Simulation summary

1. Cr4IrRhSi2 [P-4m2]: PET-OMat-S (machine-learned potential) (remark: without LO-TO splitting) highest Γ-point phonon frequency 345 cm⁻¹
2. orthorhombic MgAg7 [Fmmm]: HSE (remark: without LO-TO splitting) highest Γ-point phonon frequency 208 cm⁻¹
3. tetragonal HfBa2O4 [I4/mmm], -1% biaxial strain in the (110) plane: GGA-PBEsol (remark: without LO-TO splitting) highest Γ-point phonon frequency 561 cm⁻¹
4. tetragonal Ag3Ni12Mn [P4/mmm]: GGA-PBEsol (remark: without LO-TO splitting) highest Γ-point phonon frequency 288 cm⁻¹
5. Sc6P2SbAs3 [Cm]: PET-OMat-S (machine-learned potential) (remark: without LO-TO splitting) highest Γ-point phonon frequency 305 cm⁻¹
6. tetragonal Fe2V3 [P4/mmm]: PET-OMat-S (machine-learned potential) (remark: without LO-TO splitting) highest Γ-point phonon frequency 330 cm⁻¹
7. tetragonal Ni5Pt3 [I-4m2]: EAM (force field) (remark: without LO-TO splitting) highest Γ-point phonon frequency 267 cm⁻¹
8. rhombohedral Pb2SbTaO6 [R-3], at 6 GPa: r²SCAN (remark: without LO-TO splitting) highest Γ-point phonon frequency 773 cm⁻¹
9. monoclinic Pd3PtP [C2/m]: PET-MAD-S 1.6 (machine-learned potential) (remark: without LO-TO splitting) highest Γ-point phonon frequency 319 cm⁻¹
10. rhombohedral AuPtRh2Mg4 [R-3m]: PET-OMAD-S (machine-learned potential) (remark: without LO-TO splitting) highest Γ-point phonon frequency 316 cm⁻¹
11. monoclinic Co7V5 [C2/m]: PET-OMat-S (machine-learned potential) (remark: without LO-TO splitting) highest Γ-point phonon frequency 295 cm⁻¹
12. KLiNb2Se6 [R3]: SevenNet-0 (machine-learned potential) (remark: without LO-TO splitting) highest Γ-point phonon frequency 265 cm⁻¹
13. ZnRhSi2 [Pmmn]: GGA-PBEsol (remark: without LO-TO splitting) highest Γ-point phonon frequency 459 cm⁻¹
14. hexagonal CsClF2 [P63/mmc]: BLYP (remark: without LO-TO splitting) highest Γ-point phonon frequency 541 cm⁻¹
15. orthorhombic Cu7Ti2 [Fmmm]: GGA-PBEsol (remark: without LO-TO splitting) highest Γ-point phonon frequency 397 cm⁻¹
16. tetragonal Al2CuNi [P4/mmm]: GGA-PBEsol (remark: without LO-TO splitting) highest Γ-point phonon frequency 354 cm⁻¹